B1 Pt2 Y1 (space group P6_222), (10-11) face, terminated by YPt over Pt by r2SCAN meta-GGA → work function φ 3.5 eV
Ba3Hf2Se7 (space group Cmmm) by r2SCAN+rVV10 → monolayer E_vac − E_VBM 4.48 eV, depth of the monolayer conduction band minimum below the vacuum level 3.79 eV, layer thickness d (between outermost atomic centres) 10.67 angstrom, bulk layer spacing d 13.12 angstrom, distance of closest approach between atoms of different layers 3.63 angstrom
Pd5InSe (space group P4/mmm), (100) surface, ending in half a plane of Pd2In over Pd3Se by r2SCAN meta-GGA → outward relaxation of surface Pd atoms relative to the slab center -0.17 angstrom, outward relaxation of surface In atoms relative to the slab center -0.11 angstrom
Ge2 Ti1 (space group Cmcm), (001) face, terminated by Ge2 Ti1 over Ge2 Ti1 by r2SCAN meta-GGA → work function φ 4.4 eV
tetragonal TaSmNaKO5 (space group P4/nmm, no. 129), magnesium replacing samarium by HSE06 hybrid DFT (remark: 4f levels left out) → transition level (+1/-1) above Ev 1.20 eV, transition level (+1/-1) below Ec 3.87 eV
PtP2O6F2 (space group P-3), (10-13) surface, ending in F over half a plane of O, P (out of PtP2), half a plane of O, F, O, half a plane of O, PtP (out of PtP2), half a plane of O, F, O, O and 2 O, from the bulk band edges by r2SCAN+rVV10 → electron affinity (EA) 4.9 eV
Ge1 Li1 O5 Ta1 (space group C2/c), (001) face, terminated by a half layer of LiGeO over O by r2SCAN meta-GGA → computed surface band gap 3.97 eV
Ag1 Al4 In1 Te8 (space group C2), (100) face, terminated by Te (out of AlTe2) over AlTe (out of AlTe2) and Te by r2SCAN+rVV10 → direction-averaged surface stress (tensile positive) 0.4 N/m